Calculated properties

Formula; Case; Theory; Remark; Electron kinetic energy at the ionisation cross-section peak (E_peak) [eV]
gaseous BMe2Ph; name: dimethyl(phenyl)borane; binary-encounter-Bethe (BEB) theory on Hartree-Fock orbitals with an ωB97M-V threshold; not checked against measurements; 74
gaseous BiBr3; name: bismuth tribromide; binary-encounter-Bethe (BEB) theory on G0W0 levels//ωB97X-D3(BJ); not checked against measurements; 58
gaseous Li(OH); name: hydroxolithium; binary-encounter-Bethe (BEB) theory on G0W0 levels//ωB97X-D3(BJ); not checked against measurements; 73
gaseous SbCl5; name: antimony pentachloride; binary-encounter-Bethe (BEB) theory on G0W0 levels//ωB97X-D3(BJ); not checked against measurements; 68
gaseous CH3CHF; name: 1-fluoroethyl radical; binary-encounter-Bethe (BEB) theory on G0W0 levels//ωB97X-D3(BJ); not checked against measurements; 88
gaseous Ga(CH2SiMe3)Cl2; name: dichloro(trimethylsilylmethyl)gallium; binary-encounter-Bethe (BEB) theory on G0W0 levels//ωB97X-D3(BJ); not checked against measurements; 70
gaseous BMe2I; name: iododimethylborane; binary-encounter-Bethe (BEB) theory on G0W0 levels//ωB97X-D3(BJ); not checked against measurements; 62
gaseous SnMe2(NMe2); name: (dimethylamido)dimethyltin; binary-encounter-Bethe (BEB) theory on G0W0 levels//ωB97X-D3(BJ); not checked against measurements; 66
gaseous CBr3I; name: tribromoiodomethane; binary-encounter-Bethe (BEB) theory on G0W0 levels//ωB97X-D3(BJ); not checked against measurements; 60
gaseous BeI2; name: beryllium diiodide; binary-encounter-Bethe (BEB) theory on G0W0 levels//ωB97X-D3(BJ); not checked against measurements; 53
gaseous Ga(OEt)3; name: triethoxogallium; binary-encounter-Bethe (BEB) theory on G0W0 levels//ωB97X-D3(BJ); not checked against measurements; 81
gaseous BBr2; name: boron dibromide; binary-encounter-Bethe (BEB) theory on G0W0 levels//ωB97X-D3(BJ); not checked against measurements; 62